Simulation summary

In dopant on the Al sublattice at the (213̄0)-plane 180° domain wall in wurtzite AlN, kinked IDB*, kink spacing 2½ cells, migrating by kink motion, charge state 0, one defect per 82 Å² of wall by r2SCAN+rVV10 (remark: not checked against measurements) -> E_bind (defect–wall, positive when attractive) 0.022 eV, magnitude of the defect energy difference between the two domains 0.000 eV
cubic Al3 Sc1 (Pm3̄m), freestanding 0.61-nm-thick (100)-oriented thin film, 3-atomic-layer slab, Al termination on both surfaces, 300 K, current ∥ [011] by PBEsol on rescaled r2SCAN geometries (remark: not checked against measurements) -> width-normalised ballistic conductance for a chemical potential shift of -0.2 eV 8.12 G₀/nm, width-normalised ballistic conductance for a chemical potential shift of -0.1 eV 7.28 G₀/nm, width-normalised ballistic conductance for a chemical potential shift of +0.1 eV 4.03 G₀/nm, width-normalised ballistic conductance for a chemical potential shift of +0.2 eV 3.73 G₀/nm
the gas-phase dissociative ionization e⁻ + BMe2(AsH3) → BMe2⁺ + AsH3 + 2 e⁻ by B2GP-PLYP-D3(BJ)//ωB97X-D3(BJ) (remark: not checked against measurements; the neutral has a lower form) -> thermochemical onset at 0 K 6.46 eV
bare Cu(111) slab, surface Cu atom (bonded to 9 Cu, and to O of the adsorbate; 0.1 Å above the adsorbate-free surface's top heavy atom) beside intact adsorbed iPrOH, 1.14 nm⁻² coverage by r2SCAN+rVV10 -> shortest Cu–Cu bond length 2.53 angstrom, longest Cu–Cu bond length 2.56 angstrom, Cu(surface)-O(adsorbate) bond distance 2.18 angstrom
amorphous InGaZnO4 (cooled at 270 K/ps), O atom (bonded to 1 In, 1 Ga and 1 Zn; 2.82 Å from the defect) at an O vacancy (charge 0; the missing O was bonded to 2 In and 1 Zn; nearest metals Zn at 1.7 Å, In at 1.9 Å, In at 2.4 Å, Zn at 2.9 Å and Zn at 3.1 Å) by LAK on r2SCAN geometries (remark: such values missed their lab check; a learned potential made the glass) -> ¹⁷O quadrupole coupling C_Q (eQV_zz/h) 4.89 MHz
methylated amorphous SiO2 (a model of SiOCH), with 2.8 Si-CH3 and 1.4 OH per nm², reaction O-H* + Ru(C6H6)(chd) → O-Ru(C6H6)(chd·H)* (Ru(C6H6)(chd) = (benzene)(1,3-cyclohexadiene)ruthenium) at a full inhibitor layer of bis(dimethylamino)dimethylsilane (bound by SiMe2(NMe2)2 + H* → SiC4H12N* + C2H7N; 0.7 per nm²), 1.45 nm² cell by HSE06-D3(BJ)//r2SCAN+rVV10 (remark: not checked against measurements; one patch of a glass that a learned potential made; the slab may have a lower form) -> energy change of reaction from isolated reactants to adsorbed products -0.12 eV
zinc blende BN, Fᵢ center, lowest-energy structure on the migration pathway by DD-r2SCAN (remark: depends on the cell's size; not checked against measurements) -> P_min (q = +1, E_F at VBM), lowest principal value of the elastic dipole tensor P_ij (P > 0 for expansion) 9.3 eV, intermediate principal component of the defect elastic dipole in charge state +1, Fermi energy at the valence-band maximum, positive for a defect that expands the host 12.2 eV, largest principal value of the elastic dipole tensor in charge state +1 with the Fermi level at the VBM (positive for lattice expansion) 57.2 eV
the gas-phase reaction SiMe3(iBu) → SiHMe3 + Me2C=CH2 by ωB97M(2)//PBE0-D3(BJ) (remark: not checked against measurements) -> reaction enthalpy change, ΔH_rxn (298 K) 106.7 kJ/mol
wurtzite Zn0.67Mg0.33O with Hf on 4.17% of the cation sites and compensating vacancies on 4.17% of the cation sites, stress-free, one quasi-random Zn28Mg16Hf2O48 cell, single domain by r2SCAN+rVV10 (remark: not checked against measurements) -> elastic modulus C11 186 GPa, elastic modulus C12 116 GPa, elastic modulus C13 99 GPa, elastic modulus C33 114 GPa, elastic modulus C44 45 GPa
CdI2-type HfS₂, Ga_Hf center, μ_i = μ_i(pure element) for every species by DFT-HSE06 (remark: a hybrid suits this metal reservoir poorly; not checked against measurements) -> midgap formation energy 4.43 eV, most stable charge state with the Fermi level at midgap -1 e, formation energy at the VBM for charge state +1 4.86 eV, formation energy at the VBM for charge state -1 5.34 eV
the aqueous cleavage of the Si-Br bond of Si(SiH3)3-Br (a cluster model of silicon after a halogen's etch) by water (helped by H3PO4), 3 further explicit waters, etchant at 1 mol/L, associative path by PBE0-D3(BJ)/SMD//B3LYP-D4 (remark: this method missed its lab check; rough, as its top isn't a saddle) -> Δ‡G at 25 °C (greatest increase from the reactants or any preceding local minimum) 41.8 kJ/mol, log10 of the reaction rate per bond in 1/s from the Eyring equation at 25 °C with 1 M etchant 5.5
dissociative electron attachment to gas-phase P(SiH₃) giving SiH₃⁻ and P by ωB97M-V//ωB97X-D3(BJ) (remark: not checked against measurements) -> thermochemical onset at 0 K 1.27 eV
polar orthorhombic Hf₀.₅Zr₀.₅O₂ (space group 29) with cation-site Al at 6.25% and compensating O vacancies on 1.56% of the O sublattice, (001) layer under equibiaxial strain of -3%, one Hf₁₅Zr₁₅Al₂O₆₃ special quasi-random cell, domain-wall-free polarization reversal through the tetragonal phase by HSE06 on r2SCAN+rVV10 geometries -> calculated band gap E_g (at the transition state) 5.27 eV
amorphous In-Ga-Zn oxide (In:Ga:Zn = 1:1:2), O atom (bonded to 1 In and 3 Zn; 3.78 Å from the defect) at an O vacancy (charge +2; the missing O was bonded to 1 Ga and 2 Zn; nearest metals Zn at 1.9 Å, Zn at 2.1 Å, Ga at 2.6 Å, Ga at 3.1 Å and Zn at 3.2 Å) by DFT-r2SCAN (remark: not checked against measurements; a learned potential made the glass; without the cell's charged background, about 0.2 eV higher per unit of positive charge; with the core hole its sign may differ) -> O 1s XPS binding energy shift (initial-state approximation) referenced to the mean of all O sites in the defect-free film -0.29 eV, O 1s binding energy shift in the initial-state approximation, relative to the same atom without the defect -0.08 eV
Ca/Zr co-doped zinc-blende Al₀.₇₅Sc₀.₂₅N (4.17% Ca and 4.17% Zr, as fractions of cation sites), fully relaxed, single Al₃₂Sc₁₂Zr₂Ca₂N₄₈ SQS by DFT-PBEsol (remark: the same calculation in HSE06 missed its lab check) -> calculated band gap E_g (counting any defect levels) 2.37 eV
adsorbate-free m-HfO₂(1̄11), reaction Hf(CF3COO)2* + CF3COOH(g) → Hf(CF3COO)3* + H* (on O) at a top Hf atom (originally bonded to 6 O), cell area 1.31 nm² by RPBE//r2SCAN+rVV10 (remark: not checked against measurements; a state may be metastable) -> reaction energy of the ligand's uptake -0.60 eV
hexagonal Ga1 N1 (P6₃mc), WZ, (112̄2)[112̄3̄] shear loading, other σ_ij = 0 by DFT-r2SCAN -> strain normal to the shear plane at 1.4% shear strain -0.1 %, strain normal to the shear plane at 3.5% shear strain -0.1 %, strain normal to the shear plane at 7% shear strain 0.0 %, strain normal to the shear plane at 10.5% shear strain 0.4 %, strain normal to the shear plane at 14% shear strain 0.9 %, strain normal to the shear plane at 17.5% shear strain 1.4 %
H* on Ru(0001), H at 1.7 at./nm², strongest binding site by BEEF-vdW on rescaled rev-vdW-DF2 geometries (remark: the same calculation in rev-vdW-DF2 missed its lab check on pure metals) -> E_ads(H) vs. ½ H₂(g) (exothermic if < 0) -0.42 eV
β-Si₃N₄ (P6₃/m), V_Si-V_N pair, lowest-energy configuration for each charge state by DFT-HSE06 (remark: the supercell may bias an open shell's anisotropy; not checked against measurements) -> thermodynamic transition level ε(0/-1) relative to the valence band maximum at a hydrostatic volumetric strain of -1.5% 0.924 eV, thermodynamic transition level ε(0/-1) relative to the valence band maximum at a hydrostatic volumetric strain of +1.5% 1.587 eV, Fermi level above E_V at which the stable charge state changes between 0 and -1, with -2% biaxial strain in the (001) plane 0.423 eV, Fermi level above E_V at which the stable charge state changes between 0 and -1, with +2% biaxial strain in the (001) plane 2.201 eV, Fermi level above E_V at which the stable charge state changes between 0 and -1, for the lowest-energy defect orientation at -1% strain under uniaxial stress along [100] 1.086 eV, Fermi level above E_V at which the stable charge state changes between 0 and -1, for the lowest-energy defect orientation at +1% strain under uniaxial stress along [100] 1.383 eV
wurtzite GaN(0001) capacitor with Co(0001) electrodes under short-circuit boundary conditions, 8 cation planes thick, hcp Co strained to fit the film, abrupt single-domain model by HSE06 band edges on the r2SCAN+rVV10 line-up (remark: this method missed its lab check; an electrode reconstructed; in GaN, electron barriers came out too high and hole barriers too low) -> Schottky barrier for electrons Φ_Bn (P away from the contact) 1.12 eV, electron SBH at the interface on the head side of the polarization vector 1.69 eV, hole barrier height for polarization directed away from the interface 2.12 eV, p-type SBH (polarization into the interface) 1.54 eV
clean Si₀.₅Ge₀.₅(001)-(2×1), coherently strained to the Si lattice constant (−2.0%), reaction SiH3CH3(g) → SiH2CH3* + H* (dissociative adsorption) at the two atoms of one dimer (bare Si and bare Si), surface supercell of 2.36 nm² by HSE06-D3(BJ)//r2SCAN+rVV10 (remark: r2SCAN+rVV10 missed its lab check on barriers; one random arrangement of the alloy) -> transition-state energy relative to the adsorbed state 0.34 eV, saddle-point energy relative to the separated reactants -0.28 eV, activation energy for the back reaction 2.09 eV, overall activation energy, largest rise from any state to a later one 0.34 eV
perovskite BaTiO3 with 4 Zr for Ti in 8 formula units, one quasi-random cell, stress-free by HSE06 on r2SCAN+rVV10 geometries (remark: not checked against measurements) -> energy with respect to 0.5 BaTiO₃ + 0.5 BaZrO₃ in their perovskite phases 27.4 meV per formula unit
gas-phase ion-pair formation e⁻ + Rh(dmae)2 → Rh(dmae)⁻ + dmae⁺ (rearranged) + e⁻, dmae: 2-dimethylaminoethoxo by PBE0-D3(BJ)//ωB97X-D3(BJ) (remark: not checked against measurements; a ground state's spin is unsure) -> thermochemical onset at 0 K 9.21 eV
the gas-phase ion-pair formation e⁻ + Zn(allyl)Cl → ZnCl⁻ + allyl⁺ + e⁻ by ωB97M-V//ωB97X-D3(BJ) (remark: not checked against measurements) -> thermochemical onset at 0 K 8.34 eV
bare monoclinic HfO2(001), ordered monolayer of the amine C12H27N (R-NH2 → RNH2*, R = dodecyl) by BEEF-vdW on rev-vdW-DF2 geometries (remark: this kind of calculation missed its lab check; at one density or more, includes a rearrangement of the surface) -> surface coverage giving the lowest energy per molecule, out of 2.53 and 3.79 2.53 molecules/nm²
the reaction Mo(NH3)Cl4* → Mo(HCl)(NH2)Cl3* on Mo/N-terminated β-Mo2N(001) by RPBE//rev-vdW-DF2 (remark: this method puts whole depositions too far uphill) -> reaction energy relative to isolated adsorbed species, without coadsorbate interactions 1.18 eV
rutile TiO₂, Au_Ti center by DD-RSH-CAM (remark: spin-orbit coupling matters here, and is left out; less sure for a partly filled d or f shell) -> (+/-) transition level above the valence band 1.83 eV, (+/-) transition level below the conduction band 2.25 eV, (-/2-) double acceptor level above the valence band 2.41 eV, (-/2-) double acceptor level below the conduction band 1.66 eV, (2-/3-) triple acceptor level above the valence band 2.86 eV, (2-/3-) triple acceptor level below the conduction band 1.21 eV
LaF3(0001), ligand transfer F* + SiHCl(CH3)2 → Cl* + SiHF(CH3)2, which hands Cl to a top La atom (originally bonded to 9 F), 1.33 nm² cell by r2SCAN+rVV10 -> Bader charge of the reacting La at the TS 2.38 e, Bader charge of the reacting F at the TS -0.86 e, Bader charge of the reacting Si at the TS 2.95 e, Bader charge of the reacting Cl at the TS -0.76 e
H-precovered InN(0001), reaction site excepted, reaction Al(CH3)3(g) + NH2* → NH(Al(CH3)2)* + CH4(g) (exchange with a surface group; the two bonds swap partners) at a surface In atom, 75% H coverage of the top-layer atoms, H bonded to a neighbouring In, lateral cell area 1.30 nm² by transition-state theory on RPBE//r2SCAN+rVV10 (remark: not checked against measurements; other bonds change too; the surface rearranged as it relaxed) -> log10 of the number of barrier crossings per second per free site from the gas at 1 Torr, 400 °C -5.5, log10 of the number of barrier crossings per second per free site from the gas at 1 Torr, 550 °C -4.4, log10 of the number of barrier crossings per second per free site from the gas at 1 Torr, 700 °C -3.6
otherwise H-saturated Ge(110) surface, band of the antisymmetric deformation of GeH3 bonded to Ge (2 modes per cell) at the reacting site before the step GeH3* → GeH* + H2(g) (at two bonded surface atoms (Ge-GeH3 and Ge-H)), simulation cell of 1.4 nm² by rev-vdW-DF2 (remark: not checked against measurements) -> out-of-plane IR intensity per cell 2.3 km/mol
CH2NH2 adsorbed on Ru/Si-terminated CsCl-type RuSi(110) by RPBE//rev-vdW-DF2 (remark: the same calculation in rev-vdW-DF2 missed its lab check) -> formation energy relative to CH₄(g), NH₃(g) and H₂(g) 1.52 eV
stepped (0001) surface of 4H-SiC (bilayer step height), all other surface sites capped by H, reaction SiH3* → SiH2* + H* (decomposition of an adsorbed fragment; the group's H moves to a surface C atom that is two bonds from its site) at two neighbouring atoms of a step's edge (C-SiH3 and bare C), surface supercell of 2.62 nm² by r2SCAN+rVV10 -> interatomic distance of the newly created H-C bond in the reaction product 1.10 angstrom